First-principles data

Q: What does DFT-HSE06 give for the (11-20) facet of Co3PdNi2 (P-6m2) (3.8 Å film)?
A: The electronic DOS in a window of about ±0.2 eV centered on the Fermi energy is 0.215 states/eV per atom, the spin polarization near E_F is 17.32 % and the largest single-site spin moment (m_max) is 2.289 Bohr magnetons.

Q: What does PET-OMat-S (machine-learned potential) give for Co substituting for Ru in MoRu2Ni (P4/mmm) (1 in 16)?
A: The ΔE_sub is 0.06 eV.